We ran HSE on regular Si-Si bond + 2 H, near the SiO<sub>2</sub>/Si<sub>0.5</sub>Ge<sub>0.5</sub>(001) interface (Si<sub>0.5</sub>Ge<sub>0.5</sub> strained to Si) (depth in Si<sub>0.5</sub>Ge<sub>0.5</sub> = 1.6 Å, relative to interface 1) (remark: one site in one model; includes a wider rearrangement of the stack; its depth differs with its charge; not checked against measurements) and found that its binding energy (positive if bound) relative to 2 separate atoms of interstitial H 8.4 Å into the Si0.5Ge0.5 (Fermi level at the VBM of Si0.5Ge0.5) is 2.46 eV, its binding energy (positive if bound) relative to 2 separate atoms of interstitial H 8.4 Å into the Si0.5Ge0.5 (Fermi level at mid-gap of Si0.5Ge0.5) is 2.66 eV and its binding energy (positive if bound) relative to 2 separate atoms of interstitial H 8.4 Å into the Si0.5Ge0.5 (Fermi level at the CBM of Si0.5Ge0.5) is 1.92 eV. When the etch step (*Ge)GeCl3 + HF(g) → *GeH + GeCl3F(g) (HF breaking the last Ge-Ge back bond) on Ge(111):H (1 H per top Ge) (simulation box with 1.25 nm² in-plane area) is calculated with transition-state theory on r2SCAN+rVV10 (remark: this method missed its lab check on barriers), the log10 of the rate of crossing the barrier in s⁻¹ (from the gas at 1 Torr, per free site, 25 °C) is -28.6, the log10 of the rate of crossing the barrier in s⁻¹ (from the gas at 1 Torr, per free site, 250 °C) is -15.2, the log10 of the rate of crossing the barrier in s⁻¹ (from the gas at 1 Torr, per free site, 600 °C) is -8.0, the log10 of the rate constant of crossing the barrier in s⁻¹ (from the adsorbed state, 25 °C) is -23.6, the log10 of the rate constant of crossing the barrier in s⁻¹ (from the adsorbed state, 250 °C) is -8.5 and the log10 of the rate constant of crossing the barrier in s⁻¹ (from the adsorbed state, 600 °C) is -0.5. We ran G0W0@ωB97X-D3(BJ)//ωB97X-D3(BJ) on gaseous ScCl2(NEtMe) (name: dichloro(ethylmethylamido)scandium) (remark: not checked against measurements) and found that its binding energy of occupied level 19 (counted from the highest, with levels of like energy grouped) is 27.6 eV and its binding energy of occupied level 20 (counted from the highest, with levels of like energy grouped) is 39.4 eV. We ran r2SCAN-D4/SMD//B3LYP-D4 with no outer waters on the aqueous conversion of [Cu(C2H4NO2)(H2O)] (distorted T-shaped, singlet, ligand bound by 1 O on N and 1 carbonyl O, protonated at amide N) to [Cu(C2H4NO2)(H2O)] (linear, singlet, ligand bound by 1 amide N, protonated at O on N) (ligand, in any protonation state: acetohydroxamate) (remark: not checked against measurements) and found that its standard Gibbs energy change at 25 °C is -1.4 kJ/mol. We ran LAK ΔSCF on r2SCAN geometries on a W atom (bonded to 1 O at 2.03 Å, 8 W at 2.58 to 3.26 Å and 1 Al at 3.22 Å; 2.1 Å from the defect's centre; in the electrode's outer plane) at an O vacancy (1.4 Å outside the electrode's outer plane) in a stack of W(110)–amorphous Al<sub>2</sub>O<sub>3</sub>–W(110) junction with O added at an areal density of 6.2 nm⁻² (remark: atoms' shifts narrowly missed their lab check; one small model of the interface; the stack has a lower, rebuilt form) and found that its core-level W 4f binding-energy shift (relative to the same atom without the defect) is -0.35 eV. When a parallel bilayer of GaS in AbbA BccB stacking (under a vertical pressure of 2 GPa, sites lettered from the bottom, anions in capitals) is calculated with rev-vdW-DF2 with spin-orbit coupling (remark: not checked against measurements), the mean electrostatic potential at the upper layer's atoms minus the lower's is -28.8 mV. When vacancy-assisted Pt migration in titanium disilicide (Cmcm) (replacing titanium, paired with a titanium vacancy, with a < c < b) is calculated with r²SCAN (remark: not checked against measurements; activation energies built on it missed their lab check), the migration barrier (along [001]) is 4.03 eV, the upper bound on the migration barrier (in all three dimensions) is 5.87 eV and the top of the highest hop in which the guest moves (above the lowest guest-vacancy pair) is 4.03 eV. We ran RPBE on a single Fe adatom on TiN(111), with a full layer of O in the places of the next N (remark: the same calculation in r2SCAN+rVV10 missed its lab check on barriers; an idealized termination) and found that its hopping diffusion barrier in the easiest direction is 0.526 eV. When one Ne atom in non-crystalline SiOCN with 11 atom % H (represented by Si<sub>40</sub>O<sub>40</sub>N<sub>18</sub>C<sub>10</sub>H<sub>14</sub>) (at one cell's bottleneck, in a ring of 8 Si, 2 C, 1 N and 5 O atoms, centred 2.07 Å from the nearest atom of the undisturbed glass, closest contact Ne to H 2.28 Å) is calculated with r2SCAN+rVV10 (remark: not checked against measurements; the glass is a bond-switching model), the barrier to permeation (highest point of the easiest path through the glass, relative to the free gas) is 0.35 eV, the barrier to diffusion (highest point of the easiest path through the glass, relative to the lowest site) is 0.50 eV and the zero-point correction to the barrier to permeation is 0.02 eV. When c-[C(CHCH)CH(O)CHCHCH]* + O* → c-[C(CHC)CH(O)CHCHCH]* + OH* on Rh(100) is calculated with harmonic transition-state theory on RPBE//rev-vdW-DF2, the log10 of the forward rate constant in s⁻¹ (200 °C, per site at unit coverages) is 4.7, the log10 of the forward rate constant in s⁻¹ (300 °C, per site at unit coverages) is 6.1, the log10 of the forward rate constant in s⁻¹ (400 °C, per site at unit coverages) is 7.1 and the log10 of the backward rate constant in s⁻¹ (300 °C, per site at unit coverages) is 5.0. When the recoil ejection of W from the surface of initially adsorbate-free W(110) slab with H added at an areal density of 3.5 nm⁻² (out-of-plane outward kick to W, surface bonds 10 W-W and 1 W-H, 1.06 Å below the highest atom, 0.85 nm² cell, T 0 K) is calculated with r2SCAN+rVV10 on r2SCAN geometries (remark: the same calculation in r2SCAN missed its lab check on differences between elements' cohesive energies; the free atom's calculated spin isn't the real one's), the frozen-atom removal energy (to take neutral W far away with every atom frozen) is 10.46 eV. When Ge on Si's site next to interstitial Cu in alpha-quartz SiO2 (P3221) (charge +2, spin 1/2, about C1 symmetry, nucleus: O with 1 Si at 1.68 Å, 1 Ge at 1.81 Å and 1 Cu at 1.88 Å, 1.88 Å from the atom with the most spin) is calculated with HSE, the principal ¹⁷O hyperfine value (smallest in size) is -20.6 MHz, the principal ¹⁷O hyperfine value (middle in size) is -20.9 MHz, the principal ¹⁷O hyperfine value (largest in size) is -54.5 MHz and the core-polarization part of the isotropic ¹⁷O hyperfine coupling is 8.04 MHz. We ran RPBE//rev-vdW-DF2 on adsorbed cyclo-CCHCHCHCH on hexagonal MoSi<sub>2</sub>(10-11) with Si termination (remark: the same calculation in rev-vdW-DF2 missed its lab check) and found that its formation energy (against CH4(g) and H2(g)) is 6.74 eV. We ran LAK on r2SCAN geometries on silicon-doped AlAs (F-43m) with a dopant concentration of 6.8×10²⁰ atoms/cm³ (3.12% of the arsenic replaced) (neutral dopants arranged periodically, fixed undoped r2SCAN cell, without spin-orbit interaction) (remark: not checked against measurements) and found that its Fermi level below the valence band edge (undoped host with as many holes in rigid bands) is 0.146 eV and its density of states at the Fermi level (undoped host with as many holes in rigid bands) is 6.9e+21 per eV per cm³. We ran ωB97M-V//r2SCAN+rVV10 on the reaction ZrCl2* + F* + SiCl4(g) → ZrCl3* + SiFCl3(g) at a top Zr atom (originally bonded to 6 F; already out on the surface, 6.4 Å from its lattice site) on F-terminated m-ZrO<sub>2</sub>(-111) (18.0 F nm⁻²) (with surface reconstruction, 1.33 nm² surface cell) (remark: not checked against measurements; the surface has many rebuilt forms, and lower ones may exist; the surface is metastable, as it has a lower form) and found that its reaction energy of the ligand's uptake is -0.26 eV. We ran HSE on interstitial O near the interface of HfO2/SiO2 on Si0.5Ge0.5(001) strained to Si (0.1 Å into the amorphous SiO2 from interface 1, the upper (001) face of Si0.5Ge0.5 against SiO2, bonded to 2 Si at charge 0, bonded to 2 Si at charge -2) (remark: one site in one model; one charge is only metastable; the defect moves or rebonds away from this site; not converged with the cell's size; this method missed its lab check) and found that its vertical level above valence band of Si0.5Ge0.5 (charge -1 to -2) is 1.16 eV, its relaxation energy after the vertical transition (charge -1 to -2) is 0.20 eV, its vertical level above valence band of Si0.5Ge0.5 (charge -2 to -1) is 0.81 eV, its relaxation energy after the vertical transition (charge -2 to -1) is 0.15 eV and its mass-weighted displacement ΔQ between the charge states (-1/-2) is 2.0 amu^½ Å.